Calculated properties

When Mo₃Co₃Cu (R3m, rhombohedral) is calculated with SevenNet-0 (machine-learned potential), the elastic stiffness coefficient c44 is 26.42 GPa, the isotropic Poisson ratio (VRH) is 0.435, the longitudinal sound velocity vl (polycrystalline) is 4.662 km s⁻¹, the transverse elastic wave velocity in the polycrystal is 1.585 km s⁻¹ and the Debye temperature from elastic constants is 225.8 K.
When a two-dimensional structure of TiSn₃Se₈ (in-plane uniaxial ε = -0.75%, ⊥ shortest lattice translation) is calculated with HSE06 hybrid DFT, the a-axis length is 3.764 Å, the b lattice parameter is 13.02 Å, the mean nearest-neighbour (NN) spacing is 2.645 Å, the thickness between the outermost atoms is 3.168 Å, the shortest Ti–X distance (X in the first shell) is 2.590 Å and the maximum first-shell Ti–neighbour separation r_max is 2.590 Å.